First-principles data

## CoAl (110) (Pm3̄m) on top of La (0001) (P6₃/mmc), fit 2
r2SCAN+rVV10 results
work of separation (WoS): 3.02 J/m2
shortest nearest-neighbour distance across the interface: 2.56 Å
Φ(CoAl) − Φ(La): 1.61 eV

## AlGaAs₂ (100) (P4̄m2) [zincblende (110)]/Cu₂CdSnTe₄ (101) (I4̄2m) heterointerface
r2SCAN+rVV10 with HSE06 band edges results
VBO (AlGaAs₂ − Cu₂CdSnTe₄): -0.315 eV
CBO (AlGaAs₂ − Cu₂CdSnTe₄): 0.923 eV

## Sn (110) (I4₁/amd) on top of Te (101̄0) (P3₁21)
r2SCAN+rVV10 results
shortest nearest-neighbour distance across the interface: 2.93 Å
interface dipole Δ: -0.0461 eV

## Fm-3m SrO(100) on Ia-3 Gd2O3(110), fit 2
r2SCAN+rVV10 with HSE06 band edges results
remark: 4f levels left out
VBO (SrO − Gd₂O₃): 0.261 eV
CBO (SrO − Gd₂O₃): -0.356 eV

## Ru (0001)/phosphorene monolayer junction
r2SCAN+rVV10 results
remark: the sheet didn't stay whole
ideal work of separation (unrelaxed): 3.66 J/m2
interlayer distance: 1.98 Å
work function Φ of the contact: 5.15 eV
ΔE_vac on adding the sheet: -0.664 eV

## RuAl(110) on SrO(001) (rock salt structure)
r2SCAN+rVV10 results
interfacial distance: 2.39 Å

## BaCu₂O₂ (001) (I4₁/amd)/InGaAs₂ (001) (P4̄m2) [zincblende (100)] heterointerface
r2SCAN+rVV10 with HSE06 band edges results
VBO (BaCu₂O₂ − InGaAs₂): -1.44 eV
CBO (BaCu₂O₂ − InGaAs₂): 0.590 eV

## Nb₃Au (110) (Pm3̄n) on top of LuIr₂ (110) (Fd3̄m), fit 2
r2SCAN+rVV10 results
work of separation (WoS): 5.87 J/m2
shortest nearest-neighbour distance across the interface: 2.54 Å
Φ(Nb₃Au) − Φ(LuIr₂): -0.566 eV

## Ni₃S₂ (101̄1) (R32)/GaO₂H (100) (Pnma) interface
r2SCAN+rVV10 with HSE06 band edges results
remark: this method failed a lab check: a barrier's change between two metals on one substrate
Ec − EF at the interface: 1.16 eV
EF − Ev at the interface: 4.37 eV

## FePt (001) (P4/mmm) on top of ZnTe (100) (F4̄3m)
r2SCAN+rVV10 results
remark: this method failed a lab check: work of separation
work of separation (WoS): 2.06 J/m2

## C2/m Nb2Se(001) on R-3c Al2O3(01-12)
r2SCAN+rVV10 results
remark: this method failed a lab check: work of separation
work of separation (WoS): 0.961 J/m2

## Lu₂SiO₅ (201̄) (C2/c) on top of SnS (100) (Pnma)
r2SCAN+rVV10 results
work of separation (WoS): 0.544 J/m2
shortest nearest-neighbour distance across the interface: 2.35 Å
interface dipole Δ: 0.0110 eV

## I4/mcm CuAl2(101) on I4/mmm K2HgO2(001), fit 2
r2SCAN+rVV10 results
remark: this method failed a lab check: work of separation
work of separation (WoS): 0.490 J/m2

## P4/mbm Nb3B2(100) on I222 Ag2BaSnS4(001)
r2SCAN+rVV10 results
shortest nearest-neighbour distance across the interface: 1.92 Å
interface dipole Δ: -0.660 eV

## junction between AlGaN (43.75% Al) and AlN, (0001) orientation, at the in-plane lattice constant of AlN
HSE06 + spin-orbit coupling results
CBO (AlN − Al₀.₄₃₇₅Ga₀.₅₆₂₅N): 0.896 eV
calculated band gap Eg of Al₀.₄₃₇₅Ga₀.₅₆₂₅N: 4.26 eV
calculated band gap Eg of AlN: 5.64 eV

## beta-NaFeO2-type ZnGeN₂
r2SCAN+rVV10 results
modulus of elasticity in shear: 103 GPa
Young's modulus: 262 GPa